Simulation summary

1. IrH + O channel of gas-phase Ir(O)H dissociation: B2GP-PLYP-D3(BJ)//ωB97X-D3(BJ) (remark: not checked against measurements) BDE at 0 K 4.85 eV
2. C adatom on the mixed Al/Rh-terminated RhAl(110) surface, 1.3 C/nm², most stable site: rev-vdW-DF2 vertical offset of C above the highest atoms of the clean substrate 1.03 Å, distance between C and the closest Rh atom 1.86 Å, net charge on carbon (Bader partitioning) -0.69 e
3. gas-phase dissociative ionization e⁻ + Sb(OMe) → Sb⁺ + OCH3 + 2 e⁻: CCSD(T)//ωB97X-D3(BJ) (remark: not checked against measurements; an atom's spin-orbit lowering may be too small) thermochemical reaction threshold ΔE(0 K) 11.16 eV
4. α-Al2O3 [R-3c], C on O's site, charge -2: r²SCAN (remark: such values missed their lab check) initial-state O 1s BE shift vs. pristine bulk (one atom, 3.4 Å from defect center) -1.88 eV, initial-state O 1s BE shift vs. pristine bulk (one atom, 3.5 Å from defect center) -1.86 eV
5. gas-phase dissociation ZnEt → Zn + C2H5: CCSD(T)//ωB97X-D3(BJ) (remark: not checked against measurements) BDE at 0 K 0.51 eV
6. rutile tin(IV) oxide [P4_2/mnm], titanium substitutional on tin, charge +1, spin 1/2, about C2v symmetry, nucleus: Sn with 6 O at 2.06 to 2.09 Å, 3.73 Å from the atom with the most spin, mean of 2 alike: HSE (remark: the isotropic part lacks core polarization) principal ¹¹⁹Sn hyperfine coupling constant of smallest magnitude 14.7 MHz, intermediate-magnitude principal value of the ¹¹⁹Sn hyperfine tensor 15.9 MHz, largest-magnitude principal value of the ¹¹⁹Sn hyperfine tensor 16.1 MHz
7. the gas-phase dissociation C3F3⁺ → CF2C⁺ + CF, parent molecule: trifluoropropargyl radical: ωB97M-V//ωB97X-D3(BJ) (remark: not checked against measurements) fragmentation energy at 0 K 7.88 eV
8. 4H-carborundum, cobalt interstitial defect, spin-polarized, total moment 2 μB at charge state +1 and 1 μB at charge state 0, not the lowest-energy structure but a metastable one at charge state 0: HSE (remark: one charge is never the lowest (negative U); a lower electronic state was found; one vibration describes it poorly; such values missed their lab check) Huang–Rhys factor in charge state +1, starting from the geometry of charge state 0 42, effective vibrational energy ħΩ of the charge +1 state along the +1/0 configuration coordinate 25 meV, Huang–Rhys factor in charge state 0, starting from the geometry of charge state +1 39, effective vibrational energy ħΩ of the charge 0 state along the +1/0 configuration coordinate 22 meV, emission FWHM at 0 K for hole capture in charge state 0 0.30 eV
9. copper [Fm-3m], S atom adsorption on the (100) surface, surface: vicinal (9 -1 1) (no reconstruction), step-edge direction: [011], terrace width: 11.4 Å, coverage: 1 S per 7.6 Å of step: RPBE on rescaled PBEsol geometries (remark: not checked against measurements; the binding is too near zero to tell its sign) step-edge binding energy Eb (most favourable terrace site to most favourable step site, positive for attraction to the step) 0.02 eV, change in step formation energy per unit length when S moves from a terrace site to a step site -2 meV/Å, log10 of the step-to-terrace site occupancy ratio (most stable site of each, dilute Boltzmann estimate at 25 °C) 0.3, log10 of the step-to-terrace site occupancy ratio (most stable site of each, dilute Boltzmann estimate at 200 °C) 0.2, log10 of the step-to-terrace site occupancy ratio (most stable site of each, dilute Boltzmann estimate at 400 °C) 0.1
10. Si(001)-(2×1) with no spectator adsorbates around the reaction site, reaction AsH2* → AsH* + H* (decomposition of an adsorbed fragment; the group's H moves to a surface Si atom that is two bonds from its site, and its As atom bonds to a surface Si atom that is two bonds from its site) at the two atoms of one dimer (Si-AsH2 and Si-H), surface cell area 2.36 nm²: transition-state theory on HSE06-D3(BJ)//r2SCAN+rVV10 (remark: r2SCAN+rVV10 missed its lab check on barriers; a bare dimer is flat rather than buckled in some state; a spin crossing wasn't calculated) log10[k(400 °C)/s⁻¹] 7.0, log10[k(600 °C)/s⁻¹] 8.4, log10[k(800 °C)/s⁻¹] 9.2, log10[k(1000 °C)/s⁻¹] 9.8
11. fluorine incorporated in place of oxygen in a low-density amorphous InGaZnO4 network (mass density 5.53 g/cm³), O position, pre-defect bond distances (Å): 1.82 (Zn), 1.90 (Ga), 2.21 (In), 2.49 (In): HSE06 (relaxed in HSE06) (remark: a learned potential made the glass; not checked against measurements; one site in one model) incorporation energy of ½F2 into the O vacancy (initial charge 0, final charge +1, Fermi energy at the CBM, negative if exothermic) -3.79 eV, incorporation energy of ½F2 into the O vacancy (initial charge +2, final charge +1, Fermi energy at the CBM, negative if exothermic) -4.26 eV
12. Co on Se's site in free-standing monolayer 2H-MoSe2: dielectric-dependent range-separated hybrid r2SCAN thermodynamically stable charge state with the Fermi level at mid-gap 0.00 e, highest stable charge state 1 e, stable charge state, min. -1 e